Simulation summary

bare β-Ga2O3(010), ordered monolayer of the amine C18H39N (R-NH2 → RNH2*, R = octadecyl), 2.91 molecules per nm², 2 per cell
functional: rev-vdW-DF2
remark: this kind of calculation missed its lab check; such tilts were far too large; includes a rearrangement of the surface
avg. tail tilt vs. surface normal: 58.5 °

bare TiN(100), surface Ti atom (bonded to 5 N, and to S of the adsorbate; level with the adsorbate-free surface's top heavy atom; one of 2 alike) beside the adsorbed product of the step H2S → SH* + H* (H2S dissociates at a bond to H), coverage 0.86 per nm²
functional: r2SCAN on r2SCAN+rVV10 geometries
remark: the product may have lower forms
ground-state Bader charge of Ti: 1.87 e
atoms-in-molecules (AIM) charge on Ti with the core vacancy present and its charge counted: 1.49 e

transfer of one hydrogen atom from HCOOH* to the surface, leaving COOH*, on Rh(211) initially covered with 1.7 Cp rings/nm², 1.78 nm² cell
functional: rev-vdW-DF2
remark: the barrier may be too high, as the path starts above the reactants' lowest state; the layer rearranges into a higher form than its reference, and a lower one may exist; the search may have missed a lower arrangement of the layer; the saddle is mainly another motion than the bond's breaking
breaking C-H bond distance at the TS: 1.13 Å
imaginary frequency of the transition state (magnitude, rigid slab): 37 cm-1
net atomic Bader charges summed over the adsorbate in the transition state: -0.31 e
ZPVE correction to the forward barrier height: -0.03 eV

aqueous-phase oxidation of the Ge-Ge bond of Ge(GeH3)2(OH)-GeH3 (Ge cluster model) by H2O2 + HF, 3 further explicit waters, etchant at 1 mol/L, its parts already together, an alternative to the lowest path found, one-step oxidation
functional: r2SCAN-D4/SMD//B3LYP-D4
remark: this method missed its lab check; ωB97M-V's barriers for Ge and SiGe are far above those from measured etch rates
maximum Gibbs energy rise from the reactants or any minimum to a later transition state at 25 °C: 80.5 kJ/mol